Computed values

crystal	symmetry	system	method	remark	result
rock-salt PbSe	Fm-3m	interstitial C	r2SCAN+rVV10 with HSE06 band edges	a lower state may be missing; such peaks were too low in GaN; this method missed its lab check on levels	peak emission energy Eem for hole capture at charge -1 (if radiative) 0.35 eV
zinc-blende BP	-	B-site Pd	r2SCAN with HSE06 band edges	such peaks were too low in GaN	photoluminescence peak energy for radiative recombination of a conduction-band electron with the defect in charge state +1 0.99 eV
bixbyite Sc₂O₃	-	Sc-site Fe, 8a site, CN = 6 (O), d_avg = 2.12 Å	r2SCAN with HSE06 band edges	such peaks were too low in GaN; this method missed its lab check on levels	peak emission energy Eem for hole capture at charge -1 (if radiative) 2.75 eV
HfSiO4	I41/amd	interstitial Ag	r2SCAN with HSE06 band edges	a lower state may be missing; the carriers may be the host's own; such peaks were too low in GaN	peak emission energy Eem for hole capture at charge -1 (if radiative) 3.16 eV
ordered In₀.₅Al₀.₅P	No. 115	P-site F	r2SCAN with HSE06 band edges	such peaks were too low in GaN	photoluminescence peak energy for radiative recombination of a conduction-band electron with the defect in charge state +2 0.88 eV
ferroelectric LiNbO3	R3c	Ag on Li's site	r2SCAN with HSE06 band edges	a charge may not be stable; such peaks were too low in GaN	photoluminescence peak energy for radiative recombination of a conduction-band electron with the defect in charge state +1 1.94 eV
InAl3As4	P-43m	interstitial Ta, an ordered alloy	r2SCAN with HSE06 band edges	a lower state may be missing; such peaks were too low in GaN	peak emission energy Eem for hole capture at charge +1 (if radiative) 0.92 eV
ordered In₀.₂₅Al₀.₇₅P	No. 215	In-site Sr, ordered phase of the alloy	r2SCAN with HSE06 band edges + a polaron self-interaction correction	such peaks were too low in GaN; this method missed its lab check on levels	photoluminescence peak energy for radiative recombination of a conduction-band electron with the defect in charge state 0 1.36 eV
ordered AlSb₀.₇₅As₀.₂₅	No. 215	Al-site Zr, ordered phase of the alloy	r2SCAN+rVV10 with HSE06 band edges + a polaron self-interaction correction	such peaks were too low in GaN; this method missed its lab check on levels	peak emission energy Eem for hole capture at charge 0 (if radiative) 0.90 eV
zinc-blende ZnS	F-43m	B on S's site	r2SCAN with HSE06 band edges	such peaks were too low in GaN	photoluminescence peak energy for radiative recombination of a conduction-band electron with the defect in charge state 0 1.22 eV
antimonselite (Sb₂Se₃)	-	Pd interstitial defect	r2SCAN+rVV10 with HSE06 band edges	a lower state may be missing; such peaks were too low in GaN	peak emission energy Eem for hole capture at charge -2 (if radiative) 0.56 eV
ordered Ga₀.₁₂₅Al₀.₈₇₅N	No. 8	Al-site K, alloy with ordered site occupancy, 2a crystallographic site with 4 adjacent nitrogen atoms, 1.90 Å away on average	r2SCAN with HSE06 band edges + a polaron self-interaction correction	a lower state may be missing; such peaks were too low in GaN	photoluminescence peak energy for radiative recombination of a conduction-band electron with the defect in charge state -1 1.89 eV
stibnite Sb₂S₃	No. 62	S-site F, Wyckoff 4c, CN = 3 (Sb), d_avg = 2.75 Å	r2SCAN+rVV10 with HSE06 band edges	such peaks were too low in GaN; this method missed its lab check on levels	peak emission energy Eem for hole capture at charge -1 (if radiative) 0.55 eV
ordered Hf₀.₅Zr₀.₅O₂	No. 4	Zr-site Sc, ordered phase of the alloy	r2SCAN with HSE06 band edges + a polaron self-interaction correction	a charge may not be stable; such peaks were too low in GaN; this method missed its lab check on levels	photoluminescence peak energy for radiative recombination of a conduction-band electron with the defect in charge state 0 3.74 eV
CuAu-ordered Ga₀.₅Al₀.₅As	-	As-site Br, ordered phase of the alloy	r2SCAN with HSE06 band edges	a charge may not be stable; such peaks were too low in GaN	peak emission energy Eem for hole capture at charge +1 (if radiative) 0.89 eV
ordered GeSe₀.₇₅S₀.₂₅	No. 2	Ge-site Ag, ordered alloy, Wyckoff 2i, site coordination 1 S + 2 Se, d_avg = 2.53 Å	r2SCAN+rVV10 with HSE06 band edges	a lower state may be missing; such peaks were too low in GaN; this method missed its lab check on levels	peak emission energy Eem for hole capture at charge -3 (if radiative) 0.77 eV
ZrSiO₄	No. 141	W interstitial defect	r2SCAN with HSE06 band edges	a lower state may be missing; an unsure finite-size correction; such peaks were too low in GaN	photoluminescence peak energy for radiative recombination of a conduction-band electron with the defect in charge state +3 2.54 eV
ZnInGaO4	R3m	Si on O's site, on the 3a site with 1 Zn + 3 In neighbours at a mean 2.13 Å	r2SCAN with HSE06 band edges	a lower state may be missing; an unsure finite-size correction; such peaks were too low in GaN	photoluminescence peak energy for radiative recombination of a conduction-band electron with the defect in charge state +6 1.03 eV
ordered Mg₀.₇₅Cd₀.₂₅Te	No. 215	Cd-site Co, ordered phase of the alloy	r2SCAN+rVV10 with HSE06 band edges	such peaks were too low in GaN; this method missed its lab check on levels	peak emission energy Eem for hole capture at charge -1 (if radiative) 2.00 eV
ordered Ga₀.₇₅Al₀.₂₅P	No. 215	Al-site Pd, ordered phase of the alloy	r2SCAN with HSE06 band edges	such peaks were too low in GaN	photoluminescence peak energy for radiative recombination of a conduction-band electron with the defect in charge state 0 1.14 eV
ordered Mg₀.₅Zn₀.₅O	No. 26	Zn-site Ag, ordered phase of the alloy	r2SCAN with HSE06 band edges	such peaks were too low in GaN; this method missed its lab check on levels	peak emission energy Eem for hole capture at charge -1 (if radiative) 1.41 eV
Si2CN4	Aea2	interstitial Co	r2SCAN with HSE06 band edges	a lower state may be missing; such peaks were too low in GaN	peak emission energy Eem for hole capture at charge 0 (if radiative) 1.04 eV
CaF2	Fm-3m	interstitial Co	r2SCAN with HSE06 band edges	a lower state may be missing; an unsure finite-size correction; such peaks were too low in GaN	peak emission energy Eem for hole capture at charge +1 (if radiative) 3.23 eV
ordered Mg₀.₂₅Zn₀.₇₅Se	No. 215	Mg-site Zr, ordered phase of the alloy	r2SCAN with HSE06 band edges	such peaks were too low in GaN	peak emission energy Eem for hole capture at charge +1 (if radiative) 1.24 eV